PET-OMat-S (machine-learned potential) run on Ag2InZr [P2/m] (remark: without LO-TO splitting) finished: top optical phonon = 167 cm⁻¹
PET-OMAD-S (machine-learned potential) run on BaAg2Sn2 [I4/mmm], +1.5% biaxial strain in the (100) plane (remark: without LO-TO splitting) finished: top optical phonon = 151 cm⁻¹
DFT-PBEsol run on CuPt-ordered AlAs2Ga (remark: without LO-TO splitting) finished: top optical phonon = 358 cm⁻¹
DFT-PBEsol run on AlInS2 [I4/mcm] (remark: without LO-TO splitting) finished: top optical phonon = 507 cm⁻¹
PET-OMat-S (machine-learned potential) run on Pd4Ag [R-3m] (remark: without LO-TO splitting) finished: top optical phonon = 200 cm⁻¹
SOGGA run on Bi2CsF7 [Cmmm] (remark: without LO-TO splitting) finished: top optical phonon = 448 cm⁻¹
DFT-PBEsol run on AuInTi [F-43m] (remark: without LO-TO splitting) finished: top optical phonon = 201 cm⁻¹
CHGNet 0.3.0+D3(BJ) (machine-learned potential) run on O6SrV2 [C2/m] (remark: without LO-TO splitting) finished: top optical phonon = 883 cm⁻¹